First-principles data

Calculations on a shorted capacitor of wurtzite ZnO (0001) between Ta-ended TaC(111) electrodes (8 cation planes thick, rock-salt TaC strained to fit the film, single domain) with PBEsol on r2SCAN+rVV10 geometries (remark: not checked against measurements; an interface reacted; sensitive to the k-mesh; carriers spilled into the film in r2SCAN+rVV10, so barriers and fields reflect a pinned band edge, not the interface) yield an electric field across the film thickness (negative when opposing the polarisation) of 4.1 MV/cm.